In the lab, Pt (Fm-3m) shows a work function of 5.7 eV. According to WC, the (311) surface plane of Pt (Fm-3m, #225) (thickness t = 9.5 Å) has a work function of 5.62 eV.
According to r2SCAN, a film with its surfaces parallel to the (110) planes of CrMo (roughly 10 Å in thickness, outermost Cr sites occupied by Ti) has a work function of 4.90 eV.
According to PBEsol, the (10-10) surface plane of PbZnYb (P63mc, #186) (thickness t = 16.3 Å) has a work function of 4.33 eV.
At the HSEsol level, the (0001) surface plane of Co3Ta (P63/mmc, #194) (thickness t = 8.2 Å) shows a work function of 4.75 eV.
At the optB88-vdW level, the (110) surface of LaYGa2 (P4/mmm) (10.2 Å film) shows a work function of 3.31 eV.
At the r2SCAN+SOC level, the (100) surface plane of Ga3Pd (Cmcm, #63) (thickness t = 8.5 Å) shows a work function of 4.12 eV.
According to HSE06, the (100) surface of Zr2TiN (Immm) (6.6 Å film) has a work function of 2.81 eV.
According to HSE06, the (11-20) surface plane of VWZr2C4 (R3m, #160) (thickness t = 6.3 Å) has a work function of 3.55 eV.